Simulation summary

Calculations on NbCl5 adsorbed on α-cristobalite SiO2(101) with 2.4 × 10¹⁴ OSiMe3 and 2.4 × 10¹⁴ OH per cm² (molecular adsorbate, areal density 0.61 nm⁻²) with rev-vdW-DF2//r²SCAN+rVV10 (remark: not checked against measurements; distant slab atoms move, so it may depend on the cell's size; one of several forms of this termination) yield an adsorption energy (negative if bound) of -0.59 eV. Calculations on the cleavage of the Si–O bond in Si(OH)3-OH by aqueous HF2⁻ (no further explicit waters, etchant at 1 mol/L, associative path) with r²SCAN-D4/SMD//B3LYP-D4 (remark: this method missed its lab check; the change with temperature is unreliable; with so few waters the separated reactants lie too high, so the etchant seems too reactive) yield a log10 of the Eyring rate per bond in s⁻¹ (80 °C, 1 mol/L of etchant) of 6.5.